Calculated properties

disordered RuO2 layer on Ru(0001), with 3.8 OH per nm² (a model of ruthenium's native oxide) versus amorphous SiO2 with 4.1 OH per nm², initial uptake of HfCl4 after the inhibitor acetic acid (100 Pa; a full layer wherever it stays), precursor at 10 Pa by transition-state theory on r2SCAN+rVV10 (no better than guessing on published processes) (remark: this method missed its lab check on sticking probabilities; first steps on ideal surfaces, not a film's selectivity; one patch of a glass that a learned potential made; the slab has a lower form; this approach missed its lab check on selectivity; uptake on SiO2 may be too low; uptake on oxidised Ru is rough) -> log10 of the uptake rate ratio, surface-oxidized Ru versus SiO2, 250 °C 2.9